At the r2SCAN level, Ba2ScO3F (I4mm) shows a rms displacement along one axis at 298 K (Ba) of 0.084 Å, a rms displacement along one axis at 298 K (Sc) of 0.071 Å, a rms displacement along one axis at 298 K (O) of 0.099 Å and a rms displacement along one axis at 298 K (F) of 0.127 Å.
According to HSE06 + spin-orbit coupling, electrons in RuB2 (Pmmn) has a Seebeck coefficient at 300 K (doping 1e+18 per cm³) of 1 μV/K, a Seebeck coefficient at 300 K (doping 1e+19 per cm³) of 1 μV/K, a Seebeck coefficient at 300 K (doping 1e+20 per cm³) of 1 μV/K and a Seebeck coefficient at 300 K (doping 1e+21 per cm³) of 1 μV/K.
According to r²SCAN+U, orthorhombic BaCr2O4 (Pmmn) (300 K) has a lattice thermal conductivity (a) of 18 W/(m K), a lattice thermal conductivity (b) of 7.7 W/(m K) and a lattice thermal conductivity (c) of 20 W/(m K).
According to HSE06, the O 1s core level of 2H-BaNiO3 (P6_3/mmc) has a binding energy from the valence band top of 526.24 eV.
At the r2SCAN level, hexagonal GeSi (P-6m2) (300 K) shows a frequency below which heat is carried (50%) of 63 cm-1 and a frequency below which heat is carried (90%) of 131 cm-1.
At the r2SCAN level, triclinic Al11O15N (P1) shows a highest phonon frequency of 980 cm-1, a highest longitudinal phonon frequency at gamma of 980 cm-1, a mean phonon frequency of 499 cm-1, a Debye temperature of the mean phonon frequency of 958 K, a widest phonon gap of 0 cm-1 and a zero point energy of 92.9 meV/atom.
According to r²SCAN+rVV10 and r²SCAN, orthorhombic Se (C222_1) (remark: signs depend on the cell's orientation) has a piezoelectric stress coefficient (e14) of -0.23 C/m², a piezoelectric stress coefficient (e25) of -0.21 C/m² and a piezoelectric stress coefficient (e36) of -0.17 C/m².
At the r²SCAN + spin-orbit coupling level, monoclinic HfZrTiNi2Pd2As4 (Pm) (remark: The undoped crystal's own electrons and holes change the coefficient by 10 μV/K or more up to 10²⁰ per cm³ at 300 K, up to 10²¹ at 600 K and up to 10²¹ at 900 K, and the second set's often at heavier doping and lower temperature too. Those values, of which some even have their sign reversed, hang on the overlap, and on giving electrons and holes the same relaxation time. r2SCAN can close a real gap. HSE06 gives these bands no gap) shows a undoped Seebeck coefficient (third, 300 K) of -7 μV/K, a undoped Seebeck coefficient (third, 600 K) of -41 μV/K and a undoped Seebeck coefficient (third, 900 K) of -68 μV/K.